Simulation summary

r2SCAN run on titanium disilicide (TiSi2) (space group Fddd), self-supporting film (orientation (001), thickness 1.07 nm), a < b < c, 5 atomic layers thick, T = 300 K, transport along [1-10] (remark: not checked against measurements; magnetic here, unlike the bulk, perhaps spuriously; functionals differ widely on its moments) finished: ballistic conductance per width = 4.79 G₀/nm, ballistic conductance per cross-sectional area = 0.349 ×10¹⁵ S/m², ratio to the bulk's ballistic conductance per area = 0.560, ratio to the bulk's conductivity (at the same constant relaxation time) = 0.329, share of the ballistic conductance in the majority spin channel = 61 %
one-shot HSE06 on r2SCAN+rVV10 orbitals and geometries run on unsupported 6-cation-layer (100) slab cleaved from ferroelectric o-HfO2 (Pca21), c as the polar axis, 1 O removed from each side per 25 Å² cell, 2 Cl added for every O removed (remark: this method missed its lab check; the k-mesh can miss a band edge) finished: ionisation energy (from the bulk band edge, mean of both faces) = 9.39 eV
r2SCAN+rVV10 run on amorphous SiO2 with 4.1 OH per 100 Å² of surface, reaction O-H* + MoCl5 → O-MoCl4* + HCl at a full inhibitor layer of butanoic acid (bound by nPrCOOH + OH* → C4H7O2* + H2O; 3.4 per nm²), less one molecule per cell,, 1.45 nm² surface unit cell (remark: an unconfirmed saddle; one patch of a glass that a learned potential made; the slab has a lower form) finished: Bader charge of the reacting Mo atom at the transition state = 2.20 e, Bader charge of the reacting Cl atom at the transition state = -0.35 e
r2SCAN+rVV10 run on Ru(EtCp)2 adsorbed on hydroxylated wurtzite ZnO(10-10), with 3.0 terminal OH, 3.0 bridging OH and 3.0 H2O per nm², coverage 0.75 per nm², intact finished: shortest nonbonded distance from adsorbate Ru to surface H = 2.67 Å, largest change in Ru-C bond length on adsorption = 0.017 Å
HISS run on monoclinic gallium sesquioxide, arsenic atom occupying an oxygen lattice site (As(O)), 3-fold Ga-coordinated O site, mean distance 1.87 Å, total magnetic moment 0 μB for q = +1 and 1 μB for q = 0, metastable configuration for q = 0 (remark: one charge is never the lowest (negative U); the host also self-traps holes; such barriers missed their lab check, and real ones can be far lower) finished: classical capture barrier from the configuration-coordinate curves (hole capture at charge 0) = 2.07 eV
PBEsol on r2SCAN+rVV10 geometries run on rutile-type TiO2 with 1 Zn and 2 Ta substituted on the Ti sublattice per 8-formula-unit cell, lowest-energy config. found, stress = 0, s.g. Imm2, ideal-rutile axes a ≤ b (remark: not checked against measurements) finished: mean Born effective charge of Ta along a = 7.81 e, mean Born effective charge of Ta along b = 7.81 e, mean Born effective charge of Ta along c = 7.64 e, mean Born effective charge of Ti along a = 5.96 e, mean Born effective charge of Ti along b = 5.96 e, mean Born effective charge of Ti along c = 7.25 e
r2SCAN-D4//ωB97X-D3(BJ) run on the gas-phase dissociative electron attachment e⁻ + OsI2 → OsI + I⁻ (remark: not checked against measurements; includes a large, rough spin-orbit shift; an electronic state is unsure) finished: thermochemical threshold energy at 0 K = -0.01 eV
r2SCAN + Boltzmann transport with a constant mean free path run on Ca-Au-Sn compound CaAuSn (space group Imm2), relaxed using the r2SCAN functional, a the shortest axis and c the longest (remark: not checked against measurements) finished: transverse orbital magnetoresistance Δρ/ρ (averaged over three axes, with field times mean free path at 100 T nm) = 1.1 %, transverse orbital magnetoresistance Δρ/ρ (averaged over three axes, with field times mean free path at 1000 T nm) = 33 %, longitudinal orbital magnetoresistance Δρ/ρ (averaged over three axes, with field times mean free path at 100 T nm) = 0.32 %, longitudinal orbital magnetoresistance Δρ/ρ (averaged over three axes, with field times mean free path at 1000 T nm) = 6.0 %